With revPBE, we obtain for Hf2Al3C4 (No. 194) (lattice fixed to that of Ti2Al3C4) a calculated band gap of 0.0 eV.

Calculations on FePtNi2 (Pmmm) with SevenNet-l3i5 (machine-learned potential) yield an enthalpy of formation of -0.1 eV atom⁻¹.